Simulation summary

At the r2SCAN+rVV10 on rescaled r2SCAN geometries level, Pᵢ in cobalt monosilicide (CoSi) (space group #198) (P replaces Si, displaced Si sits on a Co site, displaced Co goes off-lattice (lowest-energy site), 6 Co/2 Si neighbours, vs. gas-phase P2) (remark: not checked against measurements) shows an energy of solution ΔE_sol (ZPE not included) of 4.83 eV and a heat of solution with the ZPE correction calculated in r2SCAN of 4.88 eV.
At the ωB97M-V//r2SCAN+rVV10 level, Ru(EtCp)2 adsorbed on bare wurtzite ZnO(10-10) (associative (non-dissociative) adsorption at 0.54 nm⁻²) (remark: not checked against measurements) shows an adsorption energy E_ads (negative = exothermic) of -1.45 eV.